Calculated properties

Pb2ZrTiO6 (space group Amm2); MACE-MPA-0+D3(BJ) (machine-learned potential); E_f: -2.6 eV per atom
HfSnS4 (space group C2/m); PBE+D3(BJ); E_f: -1.0 eV per atom
(11-20)-oriented TaNbN2 surface (space group P-6m2), 7.4 Å thick film; PBE; surface energy σ: 2.5 J m⁻²
(100)-oriented CaCo2P2 surface (space group I4/mmm), 7.7 Å thick film; PBE; work function: 4.1 eV
(110)-oriented Fe4Ni surface (space group I4/m), 13.3 Å thick film; PBEsol; near-Fermi-level density of states (DOS, window half-width ≈ 0.2 eV): 1.108 states/eV per atom; degree of spin polarisation around EF: -56.84 %; largest atomic spin magnetic moment: 2.925 μB
GaAlN2 (space group P3m1), neutral vacancy on the Al sublattice (V(Al)) (site 3 of 3), 48-atom simulation cell; PBE (remark: doubtful: the moment doesn't fit the electron count, so bands are partly filled on this k-mesh); net spin magnetic moment per cell: 2.092 μB; largest atomic spin magnetic moment: 0.425 μB
Fe3Ni2, slab model of the (001) surface, ~13 Å thick ({100} of the parent tetragonal lattice), outermost Ni replaced by Pd; PBEsol; average distance from each atom to its closest neighbor: 2.453 Å; vertical height h between the lowest and highest atoms: 12.28 Å; distance from a substituted site to the nearest host atom in the film: 2.544 Å
Ti2GeSi3 (space group C2221); PBEsol; V/N: 14 Å³/atom